tetragonal (P42/nmc) ZrO2 with N on 3.12% of the anion sites and H on 3.12% of the anion sites, relaxed lattice, Zr<sub>32</sub>O<sub>60</sub>N<sub>2</sub>H<sub>2</sub> simulation cell / r²SCAN+rVV10 / effective coordination number of N 3.8 / mean bond length of N 2.153 Å
planar-constrained hexagonal h-AlN with 16.7% of the cations replaced by Mg and 8.33% by Ta, ε<sub>xx</sub> = ε<sub>yy</sub> = -2% referred to the wurtzite phase's (0001) plane, one SQS realization, Al<sub>36</sub>Mg<sub>8</sub>Ta<sub>4</sub>N<sub>48</sub> / r²SCAN+rVV10 / effective coordination number of Al 3.3 / mean bond length of Al 1.793 Å / effective coordination number of Mg 3.7 / mean bond length of Mg 1.928 Å / effective coordination number of Ta 3.8 / mean bond length of Ta 1.913 Å